DFT results

1. CaBe2As2 in P-3m1, no. 164, electron transport: HSE06 with spin–orbit coupling Seebeck coefficient S at T = 900 K and doping concentration 1e+18 cm⁻³ -701 μV/K, Seebeck coefficient S at T = 900 K and doping concentration 1e+19 cm⁻³ -512 μV/K, Seebeck coefficient S at T = 900 K and doping concentration 1e+20 cm⁻³ -315 μV/K, Seebeck coefficient S at T = 900 K and doping concentration 1e+21 cm⁻³ -125 μV/K
2. ordered Hg0.2Cd0.8O in C2/m, no. 12, hole-type charge carriers: r2SCAN with spin–orbit coupling (remark: The undoped crystal's own electrons and holes change the coefficient by 10 μV/K or more up to 10²¹ per cm³ at 300 K, up to 10²¹ at 600 K and up to 10²¹ at 900 K, and the second set's often at heavier doping and lower temperature too. Those values hang on the overlap, and on giving electrons and holes the same relaxation time. r2SCAN can close a real gap) Seebeck coefficient S at T = 900 K and doping concentration 1e+18 cm⁻³ 18 μV/K, Seebeck coefficient S at T = 900 K and doping concentration 1e+19 cm⁻³ 20 μV/K, Seebeck coefficient S at T = 900 K and doping concentration 1e+20 cm⁻³ 37 μV/K, Seebeck coefficient S at T = 900 K and doping concentration 1e+21 cm⁻³ 118 μV/K
3. NiHg4 in Im-3m, no. 229, electron transport: r2SCAN with spin–orbit coupling (remark: The undoped crystal's own electrons and holes change the coefficient by 10 μV/K or more up to 10²¹ per cm³ at 300 K, up to 10²¹ at 600 K and up to 10²¹ at 900 K, and the second set's often at heavier doping and lower temperature too. Those values, of which some even have their sign reversed, hang on the overlap, and on giving electrons and holes the same relaxation time) Seebeck coefficient S at T = 900 K and doping concentration 1e+18 cm⁻³ 5 μV/K, Seebeck coefficient S at T = 900 K and doping concentration 1e+19 cm⁻³ 5 μV/K, Seebeck coefficient S at T = 900 K and doping concentration 1e+20 cm⁻³ 5 μV/K, Seebeck coefficient S at T = 900 K and doping concentration 1e+21 cm⁻³ 3 μV/K
4. cotunnite-type calcium dihydride, electron transport: r2SCAN with spin–orbit coupling Seebeck coefficient S at T = 900 K and doping concentration 1e+18 cm⁻³ -727 μV/K, Seebeck coefficient S at T = 900 K and doping concentration 1e+19 cm⁻³ -529 μV/K, Seebeck coefficient S at T = 900 K and doping concentration 1e+20 cm⁻³ -332 μV/K, Seebeck coefficient S at T = 900 K and doping concentration 1e+21 cm⁻³ -152 μV/K